1. HfO2 [Pca21], interstitial O next to interstitial O, charge +1, spin 1/2, about C1 symmetry, nucleus: Hf with 8 O at 1.99 to 2.28 Å, 2.97 Å from the atom with the most spin: PBEsol on HSE06 geometries (remark: this charge is never the stable one; the electron may be partly the host's own; the isotropic part lacks core polarization) isotropic component of the ¹⁷⁷Hf hyperfine tensor 11.3 MHz, dipolar ¹⁷⁷Hf hyperfine coupling constant T (A∥ = a_iso + 2T) 1.78 MHz